First-principles data

α-lithium alanate in #14 was studied in r²SCAN, where its bulk elastic modulus equals 15 GPa.